{"compound": "Fe4Nb3Sb4Zr", "space_group": "No. 215", "method": "DFT-r2SCAN", "maximum local moment m_max [Bohr magnetons]": 0.87, "magnetisation μ0M [T]": 0.00, "modulus of the electron spin polarization P(EF) [%]": 0.00, "ferromagnetic stabilization energy relative to the lowest competing magnetic order [meV per magnetic atom]": -19}